Computed values

| crystal | theory | remark | log10 of the reverse rate constant in s⁻¹ at 300 °C, per site at unit coverages |
|---|---|---|---|
| reaction MoHCp(CO)* → MoH(Cp)* + CO* on Mo(110) | harmonic transition-state theory on RPBE//rev-vdW-DF2 | an adsorbate's ring lies on the surface, and has nearly left its metal; only an estimate, as no saddle converged | 13.1 |